Simulation summary

Q: What does r²SCAN give for Sr2NiIr3Si4 (space group P-4m2, No. 115)?
A: The states at the Fermi level is 0.56 per eV per atom.

Task: estimate the r2SCAN+rVV10 result for KBi2Cl8 (space group Cmmm, No. 65).
Answer: states at the Fermi level 0.041 per eV per atom